DFT results

Sn at the Σ13 (314̄0)[0001] STGB in hcp Ru (Ru substitutional site, 0.7 Å off the boundary plane, 1 solute/0.83 nm²) was studied in r2SCAN meta-GGA (remark: this method missed its lab check), where its solute binding energy relative to a substitutional site in bulk Ru, negative if bound equals -0.69 eV.